DFT results

Crystal & Case & Functional & Remark & log10[r$_{uptake}$(Cl-terminated SiGe)/r$_{uptake}$(SiO$_{2}$)] at 400 °C (lower bound) & log10[r$_{uptake}$(Cl-terminated SiGe)/r$_{uptake}$(SiO$_{2}$)] at 500 °C (lower bound) & log10[r$_{uptake}$(Cl-terminated SiGe)/r$_{uptake}$(SiO$_{2}$)] at 600 °C (lower bound) & log10 relative uptake rate on Cl-terminated SiGe vs. SiO$_{2}$ at 400 °C (upper limit) & log10 relative uptake rate on Cl-terminated SiGe vs. SiO$_{2}$ at 500 °C (upper limit) & log10 relative uptake rate on Cl-terminated SiGe vs. SiO$_{2}$ at 600 °C (upper limit) \\
\hline
Si0.5Ge0.5(100)-(2×1), with one Cl on each dimer atom versus amorphous SiO2 with 4.1 OH per nm² & initial uptake of Si2H6 with no inhibitor, under 10 Pa of precursor & transition-state theory on r2SCAN+rVV10 (no better than guessing on published processes) & this method missed its lab check on sticking probabilities; first steps on ideal surfaces, not a film's selectivity; one patch of a glass that a learned potential made; the limits are for a further step that takes 1 s or no time; the slab has a lower form; this approach missed its lab check on selectivity; uptake on Cl-terminated SiGe may be too low & -3.6 & -3.0 & -2.5 & -1.1 & -0.8 & -0.6 \\